Q: What does r²SCAN+rVV10 give for a shorted capacitor of tetragonal (P4mm) PbZr0.5Ti0.5O3 (001) between Al(001) electrodes (16 cation planes thick, ending in (Zr,Ti)O2 below and PbO above, ordered alloy, fcc Al strained to fit the film, abrupt single-domain model) (remark: not checked against measurements)?
A: The lower principal strain of the electrode to fit the film (positive if tensile) is 0.1 % and the higher principal strain of the electrode to fit the film (positive if tensile) is 0.1 %.

Task: estimate the r²SCAN+rVV10 result for a shorted capacitor of tetragonal (P4mm) PbZr0.5Ti0.5O3 (001) between Co-ended CoAl(001) electrodes (17 cation planes thick, ending in (Zr,Ti)O2, ordered alloy, CsCl-type CoAl strained to fit the film, abrupt single-domain model) (remark: not checked against measurements).
Answer: lower principal strain of the electrode to fit the film (positive if tensile) 0.1 % and higher principal strain of the electrode to fit the film (positive if tensile) 0.1 %